crystal	symmetry	case	method	remark	result
IGZO	P2/m	Mn$_{\mathrm{Ga}}$ center, Ga and Zn ordered in rows, charge +2, spin 1, about Cs symmetry, nucleus: In with 6 O at 2.13 to 2.28 Å, 3.61 Å from the atom with the most spin, mean of 2 alike	r²SCAN on HSE06 geometries	the isotropic part lacks core polarization	isotropic part of the ¹¹⁵In hyperfine interaction 7.00 MHz; ¹¹⁵In dipolar hyperfine coupling T (A∥ = A$_{iso}$ + 2T) 1.42 MHz
wurtzite AlN doped with 25% Y on the cation sites, with the dopants aligned in continuous columns along the c axis	-	fully relaxed Al$_{36}$Y$_{12}$N$_{48}$ supercell, single-domain	PBEsol	not checked against measurements	piezoelectric coefficient e$_{33}$ 1.93 C m⁻²; piezoelectric coefficient e$_{31}$ -0.71 C m⁻²; piezoelectric coefficient e$_{15}$ -0.43 C m⁻²; e$_{31}$,eff of a substrate-clamped thin film -1.50 C m⁻²
isolated neutral Ti–Cs diatomic system	-	lowest electronic state found, head-on collision, vs. center-of-mass energy	scalar-relativistic ωB97M-V	not checked against measurements	closest-approach distance at 1000 eV 0.615 Å; closest-approach distance at 3000 eV 0.432 Å
quartz (silica)	P3$_{2}$21	Sn$_{\mathrm{Si}}$-V$_{\mathrm{O}}$ pair, charge -1, spin 1/2, about C1 symmetry, nucleus: O with 2 Si at 1.61 to 1.62 Å, 3.35 Å from the atom with the most spin	DD-PBE0 on HSE06 geometries	-	isotropic part of the ¹⁷O hyperfine tensor -15.6 MHz; ¹⁷O anisotropic HFCC A$_{aniso}$ (A∥ = A$_{iso}$ + 2A_aniso) -1.45 MHz; oxygen-17 quadrupole coupling constant (QCC) -5.69 MHz; Voronoi spin population of the atom 0.028 electrons
β-Si3N4(0001) with 6.0 NH2 and 6.0 NH per nm²	-	reaction N-Hf(NEtMe)3* + NH3 + NH3 → N-Hf(NH2)(NEtMe)2* + HNEtMe + NH3 (co-reactant's ligand exchange; following N-H* + Hf(NEtMe)4 → N-Hf(NEtMe)3* + HNEtMe; the grafted Hf is bonded to one NH and one NH2 of the surface), 1.50 nm² cell	r²SCAN+rVV10	-	distance between H and N at the transition state, the shorter of two bonds the reaction forms 1.12 Å; TS bond distance H-N, longer of the two bonds formed in the reaction 1.44 Å; TS distance between the Hf and N atoms that become bonded 2.27 Å; R(N-H) in the transition-state geometry, shorter of the two bonds broken 1.18 Å; transition-state interatomic distance of the N–H bond broken in the reaction, larger of two values 1.56 Å; TS bond length of the Hf–N bond that is cleaved 2.30 Å
reaction CoCp2* + O* → Co(cyclo[CCHCHCHCH])(Cp)* + OH* on Co(0001)	-	-	r²SCAN+rVV10//rev-vdW-DF2	this method puts whole depositions too far uphill; its magnetic state may differ from rev-vdW-DF2's	reaction energy with each species adsorbed separately -1.68 eV
6-fold site of α-AlF$_{3}$(01$\bar{1}$2)	-	ligand transfer F* + BCl3 → Cl* + BFCl2, which hands Cl to a top Al atom (originally bonded to 6 F; already with 2 Cl in place of as many F), cell area 1.92 nm²	rev-vdW-DF2//r²SCAN+rVV10	not checked against measurements; a state may be metastable	ΔE$_{rxn}$ (separated reactants → separated products, lowest-energy surface configuration found) 0.61 eV
tetragonal (P42/nmc) HfO$_{2}$ co-doped with 6.25 at.% Y and 6.25 at.% Ta (cation basis)	-	cell and ions relaxed to zero stress, single Hf$_{28}$Y$_{2}$Ta$_{2}$O$_{64}$ SQS cell	PBEsol	the same calculation in r2SCAN+rVV10 missed its lab check; the tetragonal cell is distorted, and is tetragonal only on average; functionals disagree widely	⟨ε^S⟩, static relative permittivity 45.1; smallest principal component of the clamped static dielectric tensor 21.5; ε$_{2}$^S (static, ε$_{1}$^S ≤ ε$_{2}$^S ≤ ε$_{3}$^S, principal values) 52.4; largest principal static ε$_{r}$ at constant strain 61.5
nickel monoaluminide	Pm$\bar{3}$m	Hf$_{\mathrm{Al}}$ center, element-rich limits at μ$_{i}$ = μ$_{i}$(pure element) or where a vacancy formation energy reaches zero, other compounds neglected	RPBE on r²SCAN geometries	not checked against measurements	solution energy of Hf under Ni-rich conditions, relative to bulk Hf -0.51 eV; solution energy of Hf under Al-rich conditions, relative to bulk Hf 0.53 eV
gas-phase reaction LaCp2F → LaCp2 + F	-	-	a collision-limit estimate on PBE0-D3(BJ)	not checked against measurements	common logarithm of an upper bound on the high-pressure-limit rate constant in s⁻¹ at 200 °C -54.4; common logarithm of an upper bound on the high-pressure-limit rate constant in s⁻¹ at 300 °C -42.2; common logarithm of an upper bound on the high-pressure-limit rate constant in s⁻¹ at 400 °C -33.6
gaseous ScH2(OH)	-	name: dihydrido(hydroxo)scandium	binary-encounter-Bethe (BEB) theory on Hartree-Fock orbitals with an ωB97M-V threshold	not checked against measurements; Hartree-Fock's electronic state may differ from DFT's	Maxwellian electron-impact ionization rate coefficient at T$_{e}$ = 2 eV 2.7e-16 m³/s; Maxwellian electron-impact ionization rate coefficient at T$_{e}$ = 3 eV 2e-15 m³/s; Maxwellian electron-impact ionization rate coefficient at T$_{e}$ = 5 eV 1.2e-14 m³/s; Maxwellian electron-impact ionization rate coefficient at T$_{e}$ = 10 eV 5.3e-14 m³/s
isolated neutral Ca–Au diatomic system	-	most stable electronic state found within the spin-unrestricted approach	scalar-relativistic r²SCAN	-	net number of unpaired electrons at 0.3 Å 1; net number of unpaired electrons at 0.35 Å 1; net number of unpaired electrons at 0.4 Å 1; net number of unpaired electrons at 0.45 Å 1; net number of unpaired electrons at 0.5 Å 3; net number of unpaired electrons at 0.6 Å 3
gas-phase reaction MoO2Br2 + SiH(OSiH3)3 → MoO2(Si(OSiH3)3)Br + HBr	-	second reactant: a molecular model of a hydride; surface modeled: silica	ωB97X-D3(BJ)	-	distance between the Mo and Br atoms of the reacting bond in the first reactant 2.38 Å; Mo-Br Mayer BO (reacting bond, reactant 1) 1.03; Hirshfeld charge of Mo in the first reactant 0.83 e; length of the reacting H–Si bond in the second reactant 1.47 Å; Mayer bond index for the H-Si bond that reacts in the second reactant 0.97
bare Si0.5Ge0.5(100), with buckled dimers (p(2×2))	-	recoil ejection of Si from the surface, kick 25° from the outward normal at a random open azimuth to the Si atom, which has 3 Si-Ge bonds to the surface and lies 0.88 Å below the highest atom, 1.22 nm² cell at 0 K, one trajectory after a recoil of 6.818 eV	r²SCAN molecular dynamics	-	normal translational energy E$_{n}$ of Si at time 9.34 fs 5.01 eV; normal translational energy E$_{n}$ of Si at time 18.02 fs 4.30 eV; normal translational energy E$_{n}$ of Si at time 27.41 fs 3.64 eV; normal translational energy E$_{n}$ of Si at time 37.96 fs 2.56 eV; normal translational energy E$_{n}$ of Si at time 50.81 fs 1.56 eV; normal translational energy E$_{n}$ of Si at time 69.84 fs 0.87 eV
wurtzite zinc oxide	-	Sn$_{\mathrm{Zn}}$ center, q = +2, defect density 1×10²⁰ cm⁻³, without phonon-carrier scattering, orientational average	PBEsol (partly with r²SCAN force constants) + T-matrix and Boltzmann transport	the same calculation in r2SCAN missed its lab check on dopants that give free carriers; the defect's scattering is probably a little low; the change in the bonds probably reaches beyond the atoms calculated	reduction in lattice thermal conductivity at 300 K 31 %; Δ(1/κ) at 300 K 9.5 m K/kW
P42/nmc tetragonal Hf$_{0.5}$Zr$_{0.5}$O$_{2}$, Ca on 6.25% of cation sites, compensating O vacancies on 3.12% of O sites	-	polar-phase (111) in-plane lattice, ε$_{∥}$ = +2%, this phase in its lowest-energy epitaxial orientation, single quasirandom Hf$_{15}$Zr$_{15}$Ca$_{2}$O$_{62}$ supercell	r²SCAN+rVV10	the tetragonal cell is distorted, and is tetragonal only on average	mean Born effective charge on Ca atoms 2.50 e; mean Born effective charge on Hf atoms 5.19 e; mean Born effective charge on Zr atoms 5.31 e; mean Born effective charge on O atoms -2.62 e